Computed values

Calculations on the reaction Al* + 3 F* + 2 HI(g) → Al vacancy + AlFI2(g) + 2 HF(g) at a top Al atom (originally bonded to 3 F and 3 O) on fluorinated α-Al2O3(0001), θ(F) = 10.2 nm⁻² (rebuilt surface structure, A_cell = 1.37 nm²) with rev-vdW-DF2//r2SCAN+rVV10 (remark: r2SCAN+rVV10 missed its lab check on which materials etch; the starting site has a lower form; the surface has many rebuilt forms, and lower ones may exist) yield an overall reaction energy per atom removed of 4.71 eV.
With r2SCAN+rVV10, we obtain for Mg and Ge co-doped wurtzite GaN (4.17% and 4.17% of cation sites, respectively) (0 GPa, Ga44Mg2Ge2N48 quasirandom supercell, single configuration) an effective coordination number of N of 4.0 and a mean bond length of N of 1.943 Å.
Calculations on Al3Y [P63/mmc] (exactly stoichiometric) with PBEsol + transition-state theory with r2SCAN vibrations (remark: the same calculation in r2SCAN missed its lab check on diffusion in compounds; a lower path may exist) yield a Arrhenius activation energy at 300 °C of the net-transport (not tracer) diffusivity of whole formula units (along c) of 4.54 eV, a log10 of the net-transport (not tracer) diffusivity of whole formula units in cm²/s at 100 °C (along c) of -58.5, a log10 of the net-transport (not tracer) diffusivity of whole formula units in cm²/s at 300 °C (along c) of -37.1 and a log10 of the net-transport (not tracer) diffusivity of whole formula units in cm²/s at 400 °C (along c) of -31.1.
Calculations on gaseous Ta(NEt)H3 (name: (ethylimido)trihydridotantalum) with r2SCAN-D4//ωB97X-D3(BJ) (remark: not checked against measurements) yield a vertical ionization energy of 9.49 eV, an adiabatic ionization energy of 9.06 eV, a vertical electron affinity of 0.46 eV, an adiabatic electron affinity of 0.67 eV and an anion vertical detachment energy of 1.03 eV.
Calculations on an O atom (bonded to 2 In, 1 Ga and 1 Zn; 2.99 Å from the defect) at an O vacancy holding one H (charge -1; as H on metal; the missing O was bonded to 2 In and 1 Ga; nearest metals In at 2.0 Å, In at 2.3 Å, Ga at 2.4 Å, Ga at 3.0 Å and Zn at 3.5 Å) in amorphous In-Ga-Zn-O (In:Ga:Zn = 3:1:2) with HSE06 on r2SCAN geometries (remark: such values missed their lab check; a learned potential made the glass; metals trap two of the electrons, and in HSE06 such forms are almost never as stable as charge +1) yield a quadrupole coupling C_Q of ¹⁷O of 3.47 MHz.
With optB88-vdW//rev-vdW-DF2, we obtain for CH3Cl on Mo(111) (remark: the same calculation in rev-vdW-DF2 missed its lab check on binding energies) a harmonic free energy of adsorption at 10 Pa (200 °C) of 0.41 eV, a harmonic free energy of adsorption at 10 Pa (300 °C) of 0.62 eV and a harmonic free energy of adsorption at 10 Pa (400 °C) of 0.82 eV.
With rev-vdW-DF2, we obtain for the reaction of adsorbed Al(CH3)2Cl2 with adsorbed TiCl3 to give adsorbed Ti(CH3)Cl3 and adsorbed Al(CH3)Cl2 on Al-terminated γ-TiAl(110) (remark: the saddle is only one stage's, and another may be higher; DFT didn't follow the whole path; the saddle is mainly another motion than the bond's breaking) a Al-C distance in the transition state (breaking bond) of 2.05 Å, a C-Ti distance in the transition state (forming bond) of 2.48 Å, a magnitude of the transition state's imaginary frequency (rigid slab) of 55 cm-1, a net Bader charge on the adsorbate in the transition state of -1.83 e and a zero-point correction to the forward barrier of 0.02 eV.
With r2SCAN molecular dynamics, we obtain for one impact of a neutral 8 eV He atom on adsorbate-free W(100) (normally incident, aimed 1.18 Å from one top-layer W atom and 1.79 Å from another, substrate temperature 0 K, depths relative to the highest substrate atom, negative above it) (remark: one trajectory, not a mean) a distance from the projectile to its nearest atom (at 25.3 fs) of 1.70 Å, a distance from the projectile to its nearest atom (at 33.9 fs) of 1.46 Å, a distance from the projectile to its nearest atom (at 38.1 fs) of 1.73 Å, a distance from the projectile to its nearest atom (at 41.7 fs) of 2.25 Å and a distance from the projectile to its nearest atom (at 48.7 fs) of 3.44 Å.
Calculations on Al0.67Sc0.33N:Ga (33.3 cat%), layered hexagonal structure with the layers fixed flat (0 GPa, Sc16Al16Ga16N48 quasirandom supercell, single configuration) with r²SCAN (remark: not checked against measurements) yield an energy relative to the wurtzite phase of 161.1 meV per formula unit.
With rev-vdW-DF2, we obtain for a 6-atom Au cluster on α-cristobalite SiO2(101) at 4.9 F nm⁻² (unreacted with the surface) (remark: the same calculation in r2SCAN+rVV10 missed its lab check; the flat form isn't level) an energy of the heaped or upright form less the flat-lying form of 0.04 eV.
With PBE0-D4//rev-vdW-DF2, we obtain for solid W(C5H12N2S)(CO)5 (C5H12N2S has SMILES CN(C)C(=S)N(C)C) (crystalline molecular solid, P21/c symmetry, primitive-cell Z = 4) (remark: the same calculation in rev-vdW-DF2 missed its lab check on differences between like compounds; melting and decomposition are ignored; this method overstates metal-organics' vapor pressures, on average over tenfold) a log10 of the vapor pressure in Pa (25 °C) of -2.6, a log10 of the vapor pressure in Pa (100 °C) of 1.6, a log10 of the vapor pressure in Pa (150 °C) of 3.6, a log10 of the vapor pressure in Pa (200 °C) of 5.1 and a sublimation temperature at a vapor pressure of 1 Torr of 385 K.
Calculations on polar orthorhombic (Pca21) Hf0.5Zr0.5O2 with Ca on 3.12% of the cation sites and compensating vacancies on 1.56% of the O sites ((001) film at -3% biaxial strain, one quasi-random Zr16Hf15CaO63 cell, single domain, axis 1 the long one and 3 along the polarization as counted from fluorite) with LDA (remark: not checked against measurements; functionals disagree widely) yield a piezoelectric constant d33,f of a clamped film (along its normal) of -1.52 pm/V.
With LC-ωPBE-D3(BJ)/SMD//B3LYP-D4 with no outer waters, we obtain for the aqueous equilibrium [Hg(NH3)3(H2O)2]²⁺ + NH3 ⇌ [Hg(NH3)4]²⁺ + 2 H2O (remark: the same calculation in ωB97M-V/SMD missed its lab check; the method's mean absolute error on like measurements is 8.8 log units) a log10 of the binding constant at 25 °C of 5.7.
Calculations on polar orthorhombic (Pca21) ZrO2 with Ce on 6.25% of the cation sites ((111) layer under equibiaxial strain of -2%, one Zr30Ce2O64 special quasi-random cell, domain-wall-free polarization reversal through the tetragonal phase) with r2SCAN+rVV10 yield a volume per cation site (at the transition state) of 33.92 Å³ and a calculated band gap (at the transition state) of 2.6 eV.
Calculations on dissociative electron attachment to gas-phase SbH2Br yielding SbH2⁻ + Br with B2GP-PLYP-D3(BJ)//ωB97X-D3(BJ) (remark: not checked against measurements) yield a thermochemical threshold energy at 0 K of 1.42 eV.
With r²SCAN, we obtain for the Σ3 (111) twin boundary in B20 CoSi (remark: not checked against measurements) a grain boundary energy of 1.144 J/m² and an excess volume per area of 0.45 Å.